DFT results

With r2SCAN, we obtain for Cl on N's site in wurtzite GaN in P63mc (in its lowest form at each charge) (remark: not checked against measurements) a lowest of the three principal elastic dipole components, charge +2, Fermi level pinned to the VBM (positive = lattice dilation) of 14.2 eV, a second-largest principal value of the elastic dipole tensor Pij at q = +2 with the Fermi level at the valence band edge (positive sign for expansion) of 20.5 eV and a maximum principal elastic dipole, charge +2, EF − E_VBM = 0 (positive for expansion) of 20.5 eV. Calculations on Sb_Ni in a-Zr61Ni39 (site average) with PBEsol on r2SCAN geometries (remark: not checked against measurements; a learned potential made the glass; some hops differ from the host atom's; only 2 sites gave a value; sites were chosen for an easy hop of the host's atom) yield an energy gained on bringing a Ni vacancy from far away to a neighbouring site of 0.06 eV. With HSE06, we obtain for Mg on Al's site in wurtzite AlN in P63mc (charge 0, spin 1/2, about C3v symmetry, nucleus: N with 3 Al at 1.91 Å and 1 Mg at 2.25 Å, with the most spin) a ¹⁴N isotropic hyperfine coupling constant of 16.9 MHz, an axial part b of the ¹⁴N hyperfine interaction (A∥ = a_iso + 2b) of 31.3 MHz, a CQ(¹⁴N) of 5.20 MHz, a quadrupole asymmetry parameter of 0.00, a Voronoi spin population of the atom of 0.661 electrons and a local s-channel spin population (PAW-sphere projection) of 0.015 electrons. Calculations on an O atom (bonded to 1 In and 3 Zn; 2.56 Å from the defect) at interstitial H (charge +1; as a hydroxyl; nearest metals Zn at 2.4 Å, In at 2.5 Å, Zn at 2.6 Å, In at 2.7 Å and Zn at 2.7 Å) in amorphous In-Zn oxide (In:Zn = 1:1) with r2SCAN (remark: not checked against measurements; a learned potential made the glass; includes a lasting rearrangement of the glass; without the cell's charged background, about 0.2 eV higher per unit of positive charge; with the core hole its sign may differ) yield an initial-state oxygen 1s core-electron binding energy minus its mean value in the film without defects of 0.01 eV and an O 1s BE shift (initial state only, same atom, defective minus pristine) of 0.08 eV. With HSE06, we obtain for H interstitial near the m-HfO2(001)/a-SiO2 interface (3.2 Å inside a-SiO2 from interface 2, coordinated by 1 O (q = +1) or 1 Si (q = -1)) (remark: one site in one model; its depth differs with its charge) a spin-only total magnetic moment of the supercell, charge state +1 of 0.00 Bohr magnetons, a nearest-neighbour distance of the H atom (H–O), q = +1 of 0.964 Å and an IAO-based partial atomic charge on H at total charge +1 of 0.44 e. Calculations on [Zr(OH)2(H2O)6]²⁺ + C4H6O6 = [Zr(C4H4O6)(H2O)6]²⁺ + 2 H2O (aqueous) (ligand, in any protonation state: L-tartrate) with LC-ωPBE-D3(BJ)/SMD//B3LYP-D4 with no outer waters (remark: not checked against measurements, and ωB97M-V/SMD's mean absolute error on binding constants is 8.1 log units) yield a log_10 K (25 °C) of 9.6. With optB88-vdW on rev-vdW-DF2 geometries, we obtain for an ordered monolayer of the phosphonic acid C11H23O3P (R-PO(OH)2 → RPO3H* + H*, R = undec-10-enyl, H* on a surface anion) on Al2O3(0001) (α phase, clean surface) (packing density 5.11 molecules/nm², 1 per supercell) (remark: this kind of calculation missed its lab check; such changes were mostly too negative; protons moved, so the layer isn't quite the equation's product; includes a rearrangement of the surface) a surface-dipole contribution to the work function change on coating (vacuum-level step, no band bending) of 0.25 eV. Calculations on gaseous Ir(SiH3)(CO)2 (name: dicarbonyl(silyl)iridium) with CCSD(T)//ωB97X-D3(BJ) (remark: not checked against measurements) yield an ionization energy without geometry relaxation of 8.61 eV, an adiabatic ionisation energy of 8.09 eV, an electron affinity at the fixed neutral geometry of 1.53 eV, an adiabatic electron affinity Eea of 1.82 eV and a vertical detachment energy (VDE) of the anion of 2.00 eV.